According to r2SCAN+rVV10, InSe(0001) (P6_3/mmc)/Sr3V2O8(0001) has a work of separation of 0.26 J/m², a shortest distance across of 3.19 Å and an interface dipole of 0.45 eV. According to DFT (r2SCAN), crystalline NbZrN2 on amorphous HfSiO4 with 4.5 O/nm² between them (remark: a learned potential made the glass; this method failed its lab check) has an effective work function of 4.850 eV.